Computed values

Q: What does rev-vdW-DF2 give for SiNH6F (space group R3m) (at 0.5 GPa)?
A: The volume per atom is 9.9 Å³/atom.

Task: estimate the r2SCAN50 result for tetragonal BaCa₃Mg₄Bi₄H₄ (space group I4mm, tetragonal).
Answer: computed direct band gap 2.342 eV

Task: estimate the PBEsol result for rhombohedral Ta₅W₃ (space group R32, rhombohedral) (-1% strain applied along the [0001] axis).
Answer: N(E) within ~0.2 eV of E_F 1.044 states/eV per atom, total energy per atom referenced to zero strain 0.451 meV atom⁻¹ and uniaxial stress (tension positive) -1.171 GPa

Task: estimate the TM result for TiSHCl (space group R3m) (-0.8% biaxial strain in the (0001) plane).
Answer: average electron effective mass 1.50 m_e

Q: What does PBEsol give for monoclinic MgZn₃S₃Se (space group Cm, monoclinic)?
A: The formation enthalpy is -0.90 eV atom⁻¹.

Task: estimate the r²SCAN result for hexagonal Mg₃La₃CoPd₂ (space group P-62m, hexagonal).
Answer: formation enthalpy -0.40 eV atom⁻¹

Task: estimate the MGGAC result for B2 TiCo (space group Pm-3m).
Answer: net magnetic moment μ 0.45 μB/atom

Q: What does r²SCAN give for orthorhombic TiIr (space group Pmma, orthorhombic)?
A: The computed electronic band gap is 0.00 eV.
When TiIr (phase not stated) is measured, the band gap is 0 eV (a metal, no gap).

Q: What does PBEsol0 give for orthorhombic Mg₂Cd₃S₃Se₂ (space group Imm2, orthorhombic) (-0.5% strain applied along the [001] axis)?
A: The computed direct band gap is 2.914 eV.

Task: estimate the MACE-MPA-0 (machine-learned potential) result for monoclinic NbMo₂O₈ (space group C2/m, monoclinic) (remark: without LO-TO splitting).
Answer: highest optical phonon frequency at Γ 788 cm^-1

Task: estimate the SCAN+rVV10 result for monoclinic C₁₀H₄N₄S₄ (space group P2₁/c, monoclinic) (remark: doubtful: it includes the strain energy of another functional's geometry).
Answer: formation enthalpy 0.09 eV atom⁻¹

Q: What does TM give for triclinic In₂SnGeTe₄ (space group P1, triclinic) (remark: doubtful: it includes the strain energy of another functional's geometry)?
A: The total-energy difference E − E(ordered P2/m) is -2.267 meV atom⁻¹.

Q: What does LDA give for tetragonal BaCo₆As₂ (space group P4/mmm, tetragonal) (+2.4% (001) biaxial strain)?
A: The N(E) within ~0.2 eV of E_F is 1.125 states/eV per atom, the spin polarization P close to the Fermi level is -25.44 % and the maximum local spin moment is 1.686 μB.

Task: estimate the PBEsol result for triclinic SnGe₂C₃Si₂ (space group P1, triclinic) (-2.4% (001) biaxial strain).
Answer: total energy per atom referenced to zero strain 13.76 meV atom⁻¹ and average in-plane stress (tensile positive) -6.532 GPa

Q: What does WC+SOC give for rhombohedral CuAuSn (space group R-3m, rhombohedral)?
A: The computed electronic band gap is 0.00 eV.

Task: estimate the r²SCAN result for B4SbAsP2 (space group Pm) (+3% shear strain between [010] and [001]).
Answer: reciprocal of the direction-averaged inverse hole effective mass 0.319 m_e, total energy per atom referenced to zero strain 4.217 meV atom⁻¹ and shear stress σ_s 3.304 GPa